DFT results

We ran LAK on r²SCAN geometries on an O atom (bonded to 1 In, 1 Ga and 2 Zn; 3.47 Å from the defect) at interstitial H (charge -1; as a hydroxyl; nearest metals Zn at 2.3 Å, Zn at 2.3 Å, Zn at 2.5 Å, In at 2.7 Å and In at 3.1 Å) in amorphous mixed oxide of indium, gallium and zinc in the atomic proportions 4:2:3 (remark: such values missed their lab check; a learned potential made the glass; it may ionize in a larger cell; metals trap two of the electrons, and in HSE06 such forms are almost never as stable as charge +1) and found that its C_Q(¹⁷O) is -2.68 MHz.